Simulation summary

HSE06@PBE gives GeSiO4(010) surface (P21/c) (thickness t = 4.3 Å) a computed lowest direct bandgap of 4.983 eV.